Compound	Case	Method	Remark	Log10 of the uptake rate on Ru(0001) over that on SiO2 (150 °C)
Ru(0001) (clean) vs. a-SiO2 (4.1 OH nm⁻²)	initial uptake of tricarbonyl(2,3-dimethylbutadiene)ruthenium after the inhibitor acetic acid (100 Pa; a layer with a one-molecule gap in each cell wherever it stays), precursor at 10 Pa	transition-state theory on optB88-vdW//r2SCAN+rVV10 (no better than guessing on published processes)	r2SCAN+rVV10 missed its lab check on sticking probabilities; first steps on ideal surfaces, not a film's selectivity; one patch of a glass that a learned potential made; the slab has a lower form; this approach missed its lab check on selectivity; uptake on Ru(0001) is rough; uptake on SiO2 may be too high	-14.9